Computed values

Formula  Space group  Case  Method  Remark  Formation energy for E_F in the middle of the band gap [eV]
Lu2Ge2O7  P-1  interstitial Ge, in the growth that favours it most  r2SCAN with HSE06 band edges  -  2.80
SiAsTe3  R-3, no. 148  V_As center, optimal growth conditions for forming the defect  r2SCAN+rVV10 with HSE06 band edges  From another starting structure this defect rearranged the whole cell, so a lower form exists, its energies are upper limits, and its levels may be wrong  -0.10